## SnHfS$_{4}$ (space group #65), under biaxial strain of -0.75% in the (001) plane
GGA-PBEsol results
cell length a: 8.388 Å
length of lattice vector b: 8.525 Å
length of lattice vector c: 3.742 Å
crystal density: 5.280 g/cm3
average nearest-neighbor distance: 2.498 Å
minimum distance from S to its nearest neighbors: 2.491 Å

## VPdSr$_{3}$O$_{6}$ (space group #167)
PBE+U results
E$_{form}$: -2.43 eV per atom

## InAl2Sb3 (space group P3m1)
LDA results
calculated E$_{g}$^dir: 0.499 eV

## GeSiO4 (space group P21)
TPSS results
electron effective mass m*: 0.61 mₑ

## ZnMgCa$_{2}$N$_{2}$I$_{2}$ (space group #35)
PET-OMat-S (machine-learned potential) results
E$_{form}$: -0.77 eV per atom

## ZrHfN$_{2}$ (space group #38)
LDA results
mean density of states in a window of roughly ±0.4 eV centred on E$_{F}$: 0.254 states/eV per atom

## Re$_{2}$CaPAs (space group #156), at 4 gigapascals
GGA-PBEsol results
mean density of states in a window of roughly ±0.2 eV centred on E$_{F}$: 0.489 states/eV per atom

## ZrSr$_{2}$GeO$_{6}$ (space group #225)
GGA-PBEsol results
low-frequency dielectric constant: 31.8

## ZnPbTe$_{2}$ (space group #156)
GLLB-SC results
hole effective mass (harmonic mean over directions): 0.741 mₑ

## Al$_{3}$NP$_{2}$ (space group #156), under biaxial strain of +1.5% in the (0001) plane
SevenNet-l3i5+D3(BJ) (machine-learned potential) results
wavenumber of the lowest-lying optical phonon at the Brillouin zone centre (negative if imaginary): 83.29 1/cm

## InScYN$_{3}$ (space group #156), +3.6% [11$\bar{2}$0]/[0001] shear strain
AM05 results
calculated E$_{g}$^dir: 1.965 eV

## In4GaP5 (space group Imm2), -3.6% uniaxial strain along [001], other dimensions held
LAK results
electron effective mass m*: 0.15 mₑ

## MoHfN$_{2}$ (space group #156)
GGA-PBE results
volume per atom: 11.0 Å^3/atom

## ScLaCaO$_{4}$ (space group #107)
LDA results
calculated bandgap energy: 3.38 eV

## SrPb2Zr2Nb2O12 (space group R-3m)
GGA-PBEsol results
hole effective mass (harmonic mean over directions): 1.537 mₑ

## wurtzite GaP (space group P63mc), -0.5% biaxial strain in the (0001) plane
GFN1-xTB (tight binding) results
strain energy per atom: 0.573 meV/atom
⟨σ$_{∥}$⟩ (tension positive): -0.820 GPa